First-principles data

aminated monoclinic HfO2(001) covered with bridging NH2 (3.8 per nm²) and bridging OH (3.8 per nm²), band of the symmetric Hf-N stretch of NH bonded to two Hf and Mo (mixed with the antisymmetric Hf-O stretch of O bonded to two Hf and Mo; one mode per cell) at the reacting site after the step N-H* + MoO2Cl2 → N-MoO2Cl* + HCl, 1.1 nm² per periodic cell by r²SCAN+rVV10 (remark: the product may have lower forms; less sure, as it couples to atoms that were held) => weight of the assigned motion in the band 33 %
otherwise clean GaP(110), reaction H2(g) + CH3* → H* + CH4(g) (exchange with a surface group; the molecule's H atom bonds to the surface group's C atom, and the rest of the molecule stays on the surface) at a surface Ga atom, a neighbouring P bears H, 1.25 nm² cell by rev-vdW-DF2//r²SCAN+rVV10 (remark: not checked against measurements; a state may be no true minimum) => E_ads before reaction (negative = bound) -0.08 eV
cubic ZnS, substitutional tungsten impurity at the zinc site (WZn) by r²SCAN => Bader charge of the W atom in charge state +3 1.78 e, Bader charge of the W atom in charge state +2 1.63 e, Bader charge of the W atom in charge state 0 1.17 e
ZnTe (space group F-43m) doped with 5.6×10²⁰ cm⁻³ Cl occupying 3.12% of the Te sublattice, periodically arranged neutral impurities, cell dimensions from r2SCAN+rVV10 for the undoped crystal, no spin-orbit interaction by TASK on r²SCAN geometries (remark: the same calculation in HSE06 missed its lab check) => ΔEBM (pristine host, rigid-band model, equal electron density) 0.527 eV, optical effective mass of the undoped host in the rigid-band approximation at the same electron concentration 0.271 m0, unscreened free-carrier plasma energy from rigid filling of the undoped host's conduction bands to the same electron concentration 1.68 eV